{"formula": "Al4Sb3As", "sg": "P-43m", "case": "interstitial Ag (Ag_{i}), ordered alloy", "xc": "DD-RSH-CAM", "remark": "a lower state may be missing; this method missed its lab check", "most positive thermodynamically stable charge state [e]": 1, "lowest thermodynamically stable charge state [e]": 0.00}
{"formula": "α-aluminium oxide", "sg": "R-3c", "case": "Zr–Zr defect pair (ZrAl–ZrAl), lowest-energy configuration for each charge state", "xc": "DD-r²SCAN", "remark": "the supercell may bias an open shell's anisotropy; not checked against measurements", "∂E^f/∂ε_biax, (001) plane, tensile ε > 0, q = +1, EF = VBM [meV/%]": -634, "strain coefficient of the formation energy for uniaxial stress along [100], tension positive, charge state q = +1, EF = VBM [meV/%]": -224}